crystal  symmetry  theory  result
Na2Sb(AsF6)F6  P-3  r2SCAN  electronic part of the relative permittivity (ε_el) 1.86; frequency of the lowest-lying optic mode at the zone centre 58 1/cm; wavenumber of the highest vibrational mode at the Brillouin zone center with TO–LO splitting 743 1/cm
RbTlSb2Te4  C2  r2SCAN  electronic part of the relative permittivity (ε_el) 10.70
rosiaite-type CaSb2O6  -  r2SCAN  electronic part of the relative permittivity (ε_el) 3.36; frequency of the lowest-lying optic mode at the zone centre 142 1/cm; wavenumber of the highest vibrational mode at the Brillouin zone center with TO–LO splitting 707 1/cm
LiSbTe2  R-3m  HSE06+D3  electronic part of the relative permittivity (ε_el) 18.70; frequency of the lowest-lying optic mode at the zone centre 49 1/cm; wavenumber of the highest vibrational mode at the Brillouin zone center with TO–LO splitting 294 1/cm
Sb2Se2S  P21/m  PBEsol  electronic part of the relative permittivity (ε_el) 17.72; frequency of the lowest-lying optic mode at the zone centre 46 1/cm; wavenumber of the highest vibrational mode at the Brillouin zone center with TO–LO splitting 310 1/cm; mean polar phonon frequency 64 1/cm
LiTiPdIn  F-43m  r2SCAN  electronic part of the relative permittivity (ε_el) 23.75; frequency of the lowest-lying optic mode at the zone centre 168 1/cm; wavenumber of the highest vibrational mode at the Brillouin zone center with TO–LO splitting 399 1/cm
BiCuSe2  R-3m  r2SCAN  electronic part of the relative permittivity (ε_el) 27.17; frequency of the lowest-lying optic mode at the zone centre -47 1/cm; maximum vibrational wavenumber 165 1/cm
LiScMgSb2  P3m1  r2SCAN  electronic part of the relative permittivity (ε_el) 14.25; frequency of the lowest-lying optic mode at the zone centre 88 1/cm; wavenumber of the highest vibrational mode at the Brillouin zone center with TO–LO splitting 337 1/cm
CaGeP2S6  P2_1  r2SCAN  electronic part of the relative permittivity (ε_el) 5.76; frequency of the lowest-lying optic mode at the zone centre 57 1/cm; wavenumber of the highest vibrational mode at the Brillouin zone center with TO–LO splitting 657 1/cm; lowest principal value of static ε_r 11.03
K2BeZnAs2  Pmmn  r2SCAN  electronic part of the relative permittivity (ε_el) 6.83
Li3AlF6  C2/m  r2SCAN  electronic part of the relative permittivity (ε_el) 1.92; min. optical phonon freq. -187 1/cm; wavenumber of the highest vibrational mode at the Brillouin zone center with TO–LO splitting 748 1/cm
MgAl2Se4  Fd-3m  r2SCAN  electronic part of the relative permittivity (ε_el) 6.06